Q: What does HSE06@PBE give for an ultrathin sheet of W₃S₅Te (space group Cm, monoclinic) (2 layers thick)?
A: The calculated smallest valence-to-conduction band gap at the same k-point is 1.719 eV.

Experiment gives bulk Si (Fd-3m) a smallest direct gap of 3.4 eV (298 K, at Γ).
Q: What does hybrid DFT (HSE06) give for a (110) slab of Si (9.7 Å slab, dangling bonds saturated with H)?
A: The calculated smallest valence-to-conduction band gap at the same k-point is 1.747 eV.

Q: What does HSE03 give for an ultrathin sheet of Sc₂Ge₂S₅ (space group P3̄m1, trigonal) (layer count 1)?
A: The calculated bandgap energy is 1.35 eV.

Q: What does PBEsol+D3 give for a (101̄0) slab of Al₅GaN₆ (space group P31m, trigonal) (film 14.1 angstroms in thickness)?
A: The electron affinity is 2.93 eV.

Q: What does DFT (r2SCAN) give for a (010) slab of InGa₂As₃ (space group Imm2, orthorhombic) (film 18.7 angstroms in thickness)?
A: The mean nearest-neighbor separation is 2.474 angstrom, the slab thickness d between the centres of the outermost atoms is 17.13 angstrom and the shortest nearest-neighbor distance is 2.424 angstrom.

Measurements on MoSi2 (I4/mmm) find a work function of 4.73 eV.
Q: What does hybrid DFT (HSE06) give for a (0001) slab of C40 MoSi₂ (film 6.6 angstroms in thickness)?
A: The work function φ is 4.20 eV.

Task: estimate the DFT (PBEsol) result for a substitutional gallium impurity at the germanium site (next to 1 C) in Ge₃Si₂C (space group Cm, monoclinic) (1 out of 18).
Answer: substitutional energy -0.19 eV

Q: What does DFT (PBE) give for the (11-20) surface of ZrTaN2 (space group P-6m2) (7.7 Å film)?
A: The surface energy σ is 2.32 J m-2.

Task: estimate the RPBE result for the (010) surface of Ni2GaBi (space group Pmc21) (12.0 Å film).
Answer: work function φ 3.86 eV

When Fe3Si (Fm-3m) is measured, the band gap is 0 eV (metallic, no gap).
Q: What does DFT (PBE) give for D03 Fe₃Si?
A: The calculated bandgap energy is 0.00 eV.

Task: estimate the DFT (PBE) result for the neutral oxygen vacancy (next to 2 Hf and 1 V) in HfVO₄ (space group Cmmm, orthorhombic) (supercell size: 24 atoms, reference: pure elements).
Answer: energy of formation 4.91 eV

Q: What does DFT-LDA give for ZrSnSe4 (space group P2/m)?
A: The mean density of states in a window of roughly ±0.4 eV centred on EF is 0.269 states/eV per atom.